Computed values

## substitutional rhenium on an ruthenium site in a-Ru37Ta37N26, mean value over the sites sampled
PBEsol on r2SCAN geometries results
remark: not checked against measurements; a learned potential made the glass; only 2 sites gave a value; sites were chosen for an easy hop of the host's atom
ΔE‡ for the hop into a neighboring Ru vacancy: 1.37 eV

## substitutional boron on an ruthenium site in a-Ru50Zr50, mean value over the sites sampled
r2SCAN results
remark: not checked against measurements; a learned potential made the glass; sites were chosen for an easy hop of the host's atom
ΔE‡ for the hop into a neighboring Ru vacancy: 1.13 eV